First-principles data

[G₀W₀@r2SCAN (with r2SCAN's spin-orbit coupling added)] Ga4GeSb2Se (I-4): calculated G0W0+SOC direct band gap = 0.64 eV, calculated G₀W₀+SOC gap difference Eg(direct) − Eg(fundamental) = 0.00 eV
[r2SCAN meta-GGA] BaCuScS3 (Cmcm): shear elastic modulus = 39 GPa, elastic modulus = 98 GPa
[HSE06 hybrid DFT] CaMnO2Cl (C2/m): calculated energy band gap = 2.93 eV
[r2SCAN meta-GGA] BaSb2B2O7 (R32): net magnetic moment μ = 0.00 Bohr magnetons per atom
[isotropic Eliashberg theory in r2SCAN] Hf4ZnN2 (Cmcm): isotropic Migdal–Eliashberg critical temperature = 0.0 K
[r2SCAN meta-GGA] NiAs2O6 (P-31m): bulk modulus K = 177 GPa
[r2SCAN meta-GGA] ordered Mg0.2Hg0.8Te (I-4m2): phonon MFP at 50% of cumulative κL at 300 K from the Boltzmann transport equation with r2SCAN = 50.2 nm, τ_4ph⁻¹/τ_tot⁻¹ for heat-carrying modes (r2SCAN-BTE, T = 300 K) = 44.1 %
[r2SCAN meta-GGA] Pd5InP (P4/mmm): net magnetic moment μ = 0.00 Bohr magnetons per atom